DFT results

Compound & Case & Theory & Remark & Result \\
\hline
clean GaAs(110) & etch step *Ga + *AsH2 + HF(g) → *Ga-F + AsH3(g) (HF turning AsH2 into AsH3; once the site has reacted with 2 HF), supercell cross-section 1.35 nm² & r2SCAN+rVV10 & not checked against measurements & adsorption energy before reaction (negative if bound) -0.50 eV; reaction energy (from the separated reactants to the separated products) 0.27 eV; reaction energy (from the separated reactants to the separated products, at the best site found) -0.13 eV; reaction energy (from the separated reactants to the adsorbed products, before desorption) -0.84 eV \\
hydroxylated hexagonal La$_2$O$_3$(0001) (10.0 OH nm⁻²) & reaction O-Ti(NMe2)3* + H2O → O-Ti(NMe2)2(OH)* + HNMe2 (co-reactant's ligand exchange; following O-H* + Ti(NMe2)4 → O-Ti(NMe2)3* + HNMe2; the grafted Ti is bonded to one O and one OH of the surface), periodic surface cell, 1.20 nm² & r2SCAN+rVV10 & not checked against measurements & adsorption energy before reaction (negative if bound) -0.74 eV; reaction energy (from the separated reactants to the separated products) -0.61 eV; reaction energy (from the separated reactants to the separated products, at the best site found) -0.73 eV; reaction energy (from the separated reactants to the adsorbed products, before desorption) -0.85 eV; desorption energy of the gaseous product 0.23 eV \\
pristine Nb(110) surface & reaction TiCl4 → TiCl3* + Cl* (dissociative adsorption), periodic surface cell, 1.23 nm² & r2SCAN+rVV10 & not checked against measurements; a more strongly bound state lies off this path & adsorption energy before reaction (negative if bound) -4.46 eV \\
(101) surface of α-cristobalite SiO$_2$ with 4.9 Q³ silanols per nm² & reaction O-SiHCl2* + H2O2 → O-SiHCl(OOH)* + HCl (co-reactant's ligand exchange; following O-H* + SiHCl3 → O-SiHCl2* + HCl; the grafted Si is bonded to one O of the surface), slab area 1.63 nm² per cell & HSE06-D3(BJ)//r2SCAN+rVV10 with a ωB97M-V cluster correction & not checked against measurements & adsorption energy before reaction (negative if bound) -0.60 eV; reaction energy (from the separated reactants to the separated products) -0.14 eV; reaction energy (from the separated reactants to the adsorbed products, before desorption) -0.45 eV; desorption energy of the gaseous product 0.31 eV \\